[hybrid DFT (HSE06)] orthorhombic Ba2VN3 (No. 64): computed band gap = 2.4 eV
[hybrid DFT (HSE06)] rhombohedral Bi3ScO6 (No. 148): computed band gap = 3.0 eV
[hybrid DFT (HSE06)] tetragonal Ca16Al23SbO52 (No. 82): computed band gap = 2.9 eV
[hybrid DFT (HSE06)] monoclinic TaTeCl9 (No. 15): computed band gap = 3.8 eV
[DD-r2SCANH with spin-orbit coupling] Ca3Ta2O8 (I41/a): computed band gap = 7.0 eV
[r2SCAN+rVV10] orthorhombic HfSbTe (No. 71): computed band gap = 0.0 eV
[evGW0] zinc-blende BP (F-43m): computed band gap = 2.2 eV; vs observed: band gap = 2.0 eV (adamantine, 300 K)
[DD-r2SCANH with spin-orbit coupling] monoclinic Rb2GeSe3 (No. 12): computed band gap = 3.3 eV
[hybrid DFT (HSE06)] Zn2SnSiN4 (Pc): computed band gap = 2.9 eV
[hybrid DFT (HSE06)] cubic Mg4Al6O12Te (No. 217): computed band gap = 4.5 eV
[hybrid DFT (HSE06)] rhombohedral Ag3SbTe3 (No. 148): computed band gap = 0.9 eV
[hybrid DFT (HSE06)] CdAu2GeTe2Se2 (C2): computed band gap = 1.8 eV
[DD-RSH-CAM with spin-orbit coupling] hexagonal AuScO2 (No. 194): computed band gap = 3.4 eV
[an optimally tuned hybrid with spin-orbit coupling] chalcopyrite CuAlTe2: computed band gap = 2.1 eV; vs observed: band gap = 2.06 eV (chalcopyrite, 300 K)
[r2SCANh] monoclinic In4Se3S2 (No. 12): computed band gap = 0.0 eV
[r2SCAN+rVV10] tetragonal SrWO4 (No. 125): computed band gap = 4.2 eV
[hybrid DFT (HSE06)] monoclinic RhSe2Cl7 (No. 14): computed band gap = 3.2 eV
[r2SCANh] trigonal Ca7ZnTi8Te8O48 (No. 149): computed band gap = 4.0 eV
[hybrid DFT (HSE06)] triclinic Hg8Zn3CoTe12 (No. 1): computed band gap = 0.9 eV
[hybrid DFT (HSE06)] Dy2MgSnO6 (P21/c) (remark: 4f levels left out): computed band gap = 5.9 eV
[hybrid DFT (HSE06)] BaCdCl4 (P4/nbm): computed band gap = 5.5 eV
[DD-r2SCANH with spin-orbit coupling] monoclinic CuCd2AlSeS3 (No. 8): computed band gap = 2.4 eV
[G0W0 with spin-orbit coupling] monoclinic WO3 (No. 14): computed band gap = 3.2 eV; vs observed: WO3 (phase not stated): band gap = 2.7 eV (indirect, approximate)
[r2SCAN+rVV10] cubic GaZr3N4 (No. 221): computed band gap = 0.0 eV
[hybrid DFT (HSE06)] tetragonal Zn2GaPN4 (No. 82): computed band gap = 3.9 eV
[hybrid DFT (HSE06)] tetragonal Ca2LaAgF8 (No. 139): computed band gap = 5.6 eV
[DFT (r2SCAN)] monoclinic Co12Al36C (No. 8), spin-paired calculation: computed band gap = 0.0 eV
[DFT (r2SCAN)] langasite-type Ca3Ga3NbSi2O14: computed band gap = 4.2 eV
[an optimally tuned hybrid with spin-orbit coupling] wurtz-kesterite Cu2ZnSiS4: computed band gap = 3.4 eV; vs observed: Cu2ZnSiS4 (orthorhombic wurtz-stannite, Pmn21): optical gap = 3.25 eV (optical band edge)
[rev-vdW-DF2] trigonal YGaI (No. 164): computed band gap = 0.0 eV
[hybrid DFT (HSE06)] Ge7WTe16 (I-4): computed band gap = 0.5 eV
[DFT (r2SCAN)] trigonal Hf3NbMn8 (No. 156): computed band gap = 0.0 eV